SrBi$_{2}$O$_{4}$ in #12, Sn at the Bi position ($\mathrm{Sn_{Bi}}$) by r2SCAN+rVV10, against HSE06's band edges → donor CTL below the CB minimum 1.65 eV, acceptor level position above E$_{v}$ 2.08 eV, deepest defect level measured from the nearest band edge 1.65 eV, defect emission peak energy 1.00 eV, classical carrier capture barrier ΔE$_{b}$ 0.29 eV